Calculations on the (100) surface of Heusler Pd2TiSn (space group Fm-3m) (ending in 2 Pd over TiSn and, on the other side, ending in TiSn over 2 Pd) with DFT-r2SCAN yield a mean surface excess energy per unit area of 1.64 J/m^2 and a mean tensile surface stress τ (in-plane average) of 2.1 N/m.